{"formula": "K2LiFe3Se4", "sg": "C2/m", "xc": "DFT (r2SCAN)", "largest atomic moment [μB]": 3.20, "magnetisation [T]": 0.00, "lead of parallel spins over the best other order [meV per magnetic atom]": -46}
{"formula": "V3Cr2Al3O12", "sg": "R3", "xc": "r2SCAN+U", "energy of formation [eV per atom]": -2.79}